Computed values

According to RPBE//rev-vdW-DF2, the reaction MoO2(acac)* → MoO(acac)* + O* on Mo(321) (acac: acetylacetonate) has an E$_{TS}$ − E$_{IS}$, with the adsorbed reactant as initial state of 0.11 eV.

At the RPBE//rev-vdW-DF2 level, the surface reaction OH(ads) → H(ads) + O(ads) on Al/Co-terminated CoAl(110) shows an E$_{TS}$ − E$_{IS}$, with the adsorbed reactant as initial state of 0.81 eV.

According to optB88-vdW//rev-vdW-DF2, the decomposition of surface-bound CHC(O)CHCO to surface-bound CC(O)CHCO and hydrogen adatom on Ru(10$\bar{1}$1) (remark: the same calculation in rev-vdW-DF2 missed its lab check) has an E$_{TS}$ − E$_{IS}$, with the adsorbed reactant as initial state of 0.59 eV.

At the r2SCAN+rVV10//rev-vdW-DF2 level, the reaction Si2H6* → SiH3SiH2* + H* on Si-terminated IrSi(011) (axes b < a < c) (remark: the same calculation in rev-vdW-DF2 missed its lab check; it probably has a faster way to split) shows an E$_{TS}$ − E$_{IS}$, with the adsorbed reactant as initial state of 0.14 eV and an apparent activation energy relative to the gas-phase reactant of -0.39 eV.

At the optB88-vdW//rev-vdW-DF2 level, the reaction CuO(cod)* → Cu(cod)* + O* on Cu(111) (cod: 1,5-cyclooctadiene) (remark: the same calculation in rev-vdW-DF2 missed its lab check; the saddle has no imaginary mode on a rigid slab; the top lies below the separated reactants or products) shows an E$_{TS}$ − E$_{IS}$, with the adsorbed reactant as initial state of 0.06 eV.

At the r2SCAN+rVV10//rev-vdW-DF2 level, SiFI_ads → SiI_ads + F_ads on silicon-terminated NbSi$_{2}$(10$\bar{1}$2) (remark: the same calculation in rev-vdW-DF2 missed its lab check; the surface itself rearranges) shows an E$_{TS}$ − E$_{IS}$, with the adsorbed reactant as initial state of 0.51 eV.

At the RPBE//rev-vdW-DF2 level, CNC(CH3)NC* → CNC(CH2)NC* + H* on Rh(111) precovered with 9.9 O/nm² (periodic surface cell of 1.01 square nanometres) (remark: the layer rearranges into a higher form than its reference, and a lower one may exist; the search may have missed a lower arrangement of the layer) shows an E$_{TS}$ − E$_{IS}$, with the adsorbed reactant as initial state of 2.69 eV, a reverse barrier referenced to the products adsorbed separately of 1.49 eV and a change in apparent activation energy relative to the clean surface, both measured from the gas phase of 2.70 eV.

According to RPBE//rev-vdW-DF2, the surface reaction AlH(N(CH$_{3}$)$_{2}$)(ads) → Al(N(CH$_{3}$)$_{2}$)(ads) + H(ads) on Al$_{3}$Sc(111) with Al/Sc termination has an E$_{TS}$ − E$_{IS}$, with the adsorbed reactant as initial state of 0.23 eV.

At the rev-vdW-DF2 level, the decomposition of adsorbed TaNCl$_{3}$ to adsorbed TaNCl$_{2}$ and adsorbed Cl on the nitrogen-terminated (10$\bar{1}$1) face of ε-TaN (remark: this method missed its lab check) shows an E$_{TS}$ − E$_{IS}$, with the adsorbed reactant as initial state of 0.02 eV.

According to optB88-vdW//rev-vdW-DF2, the reaction CHCHCCC* → CHCHC* + C2* on Ni/Si-terminated NiSi(111) (remark: the same calculation in rev-vdW-DF2 missed its lab check; the surface itself rearranges) has an E$_{TS}$ − E$_{IS}$, with the adsorbed reactant as initial state of 1.73 eV.

According to RPBE//rev-vdW-DF2, the decomposition of adsorbed SiHBr to adsorbed SiH and adsorbed Br on the silicon-terminated (10$\bar{1}$1) face of hexagonal MoSi$_{2}$ has an E$_{TS}$ − E$_{IS}$, with the adsorbed reactant as initial state of 0.40 eV.

According to optB88-vdW//rev-vdW-DF2, *CHNH$_{2}$ → *CHNH + *H on theta-CuAl$_{2}$(001) (Al-terminated) (remark: the same calculation in rev-vdW-DF2 missed its lab check) has an E$_{TS}$ − E$_{IS}$, with the adsorbed reactant as initial state of 1.38 eV.

According to RPBE//rev-vdW-DF2, the dissociation of adsorbed CH$_{3}$C into adsorbed CH$_{3}$ and C on Si/Ti-terminated C54 TiSi$_{2}$(131) (a < b < c setting) (remark: the surface itself rearranges) has an E$_{TS}$ − E$_{IS}$, with the adsorbed reactant as initial state of 1.52 eV.

According to optB88-vdW//rev-vdW-DF2, the reaction SiCl2I2* → SiClI2* + Cl* on Si-terminated MnP-type RhSi(011) (axes b < a < c) (remark: the same calculation in rev-vdW-DF2 missed its lab check; a reactant or product has no intact minimum; further bonds break past the saddle) has an E$_{TS}$ − E$_{IS}$, with the adsorbed reactant as initial state of 0.23 eV and an apparent activation energy relative to the gas-phase reactant of -0.72 eV.

According to r2SCAN+rVV10//rev-vdW-DF2, *CH$_{2}$NH$_{2}$ → *CH$_{2}$NH + *H on the Al/Ni-terminated NiAl(110) facet (remark: the same calculation in rev-vdW-DF2 missed its lab check) has an E$_{TS}$ − E$_{IS}$, with the adsorbed reactant as initial state of 1.06 eV.

At the r2SCAN+rVV10//rev-vdW-DF2 level, CHNH_ads → HCN_ads + H_ads on silicon-terminated Mo$_{3}$Si(110) (remark: the same calculation in rev-vdW-DF2 missed its lab check) shows an E$_{TS}$ − E$_{IS}$, with the adsorbed reactant as initial state of 1.51 eV.